HgCd5Se2Te4 (P3m1)
functional: PET-OMat-S (machine-learned potential)
elastic constant C44: 12.14 GPa
Poisson's ratio (Hill average): 0.333
longitudinal speed of sound in a polycrystal: 3.076 km/s
transverse speed of sound in a polycrystal: 1.540 km/s
elastic Debye temperature: 158.4 K

Zr2HfN3 (Immm)
functional: PBEsol
remark: without LO-TO splitting
highest zone-center phonon frequency: 517 cm-1